Calculated properties

[HSE06] O vacancy with added NH near the interface of SiO2 on the polar faces of 4H-SiC (model 3), 0.8 Å into the amorphous SiO2 from interface 1, the Si face, (0001), of 4H-SiC against SiO2 (remark: one site in one model; the passivant doesn't stay bonded at the defect; its rebonding leaves an atom further out short of a bond): net spin moment (charge state -1) = 1 μB, largest Hirshfeld spin of one atom, on Si (charge state -1) = 0.55 μB